Computed values

Task: estimate the DFT-LDA result for CoB2O4 [C2/c] (spins up-down-up-down).
Answer: net moment 0.00 μB/atom

Q: What does BEEF-vdW give for VW3S8 [P-6m2, No. 187]?
A: The net moment is 0.08 μB/atom.